First-principles data

compound  symmetry  system  functional  remark  result
4H-SiC  No. 186  F_C-N_C complex, 4H polytype, charge -1, spin 1/2, on the hexagonal site of C and the quasi-cubic site of C, about C1 symmetry, nucleus: C with 4 Si at 1.87 to 1.93 Å, 4.71 Å from the atom with the most spin  r2SCAN on HSE06 geometries  in a test radical the isotropic part was over 25% off the all-electron value  isotropic ¹³C hyperfine coupling constant 40.9 MHz; dipolar part of the ¹³C hyperfine interaction, (A∥ − A_iso)/2 3.76 MHz
diamond (C)  -  F_C center, charge +2, spin 1/2, about C3v symmetry, nucleus: C with 4 C at 1.53 to 1.55 Å, 2.53 Å from the atom with the most spin, mean of 3 alike, the higher in isotropic coupling's size of 2 such  DD-PBE0 on HSE06 geometries  -  isotropic ¹³C hyperfine coupling constant 10.0 MHz; dipolar part of the ¹³C hyperfine interaction, (A∥ − A_iso)/2 0.79 MHz; local spin population from Voronoi analysis 0.006 electrons
c-Si  -  Ga_Si-C_i complex, charge 0, spin 1/2, about C2v symmetry, nucleus: C with 2 Si at 1.82 Å and 1 Ga at 1.92 Å, part of the defect and with the most spin  hybrid DFT (HSE06)  -  isotropic ¹³C hyperfine coupling constant 64.3 MHz; dipolar part of the ¹³C hyperfine interaction, (A∥ − A_iso)/2 53.3 MHz; local spin population from Voronoi analysis 0.620 electrons; integrated s spin density inside the atomic PAW sphere 0.019 electrons; spin-up minus spin-down p occupation in the atom's PAW sphere 0.306 electrons
alpha-Al2O3  R-3c  interstitial C, charge +3, spin 1/2, about C1 symmetry, nucleus: C with 3 O at 1.36 to 1.38 Å and 1 Al at 2.24 Å, part of the defect and with the most spin  r2SCAN on HSE06 geometries  a lower, rearranged state exists; in a test radical the isotropic part was over 25% off the all-electron value  isotropic ¹³C hyperfine coupling constant 648 MHz; dipolar part of the ¹³C hyperfine interaction, (A∥ − A_iso)/2 75.4 MHz
baddeleyite-type HfO2  -  C_O-V_O complex, charge -1, spin 1/2, on the O site with 4 Hf at a mean 2.20 Å and the O site with 3 Hf at a mean 2.08 Å, about C1 symmetry, nucleus: C with 4 Hf at 2.09 to 2.17 Å, part of the defect, 4.36 Å from the atom with the most spin  hybrid DFT (HSE06)  -  isotropic ¹³C hyperfine coupling constant 7.31 MHz; dipolar part of the ¹³C hyperfine interaction, (A∥ − A_iso)/2 4.33 MHz; local spin population from Voronoi analysis 0.058 electrons; integrated s spin density inside the atomic PAW sphere 0.002 electrons; spin-up minus spin-down p occupation in the atom's PAW sphere 0.017 electrons
α-quartz SiO2  No. 154  C_O-Ga_Si complex, charge 0, spin 1/2, about C1 symmetry, nucleus: C with 1 O at 1.38 Å, 1 Si at 1.83 Å and 1 Ga at 1.89 Å, part of the defect and with the most spin  PBEsol on HSE06 geometries  -  isotropic ¹³C hyperfine coupling constant 66.2 MHz; dipolar part of the ¹³C hyperfine interaction, (A∥ − A_iso)/2 66.9 MHz; local spin population from Voronoi analysis 0.714 electrons